{"compound": "rhombohedral B2CaO6Zr", "space_group": "R-3", "method": "r2SCAN meta-GGA", "density [g/cm³]": 3.64, "energy above competing phases [meV/atom]": 9, "cohesive energy [eV/atom]": 6.89}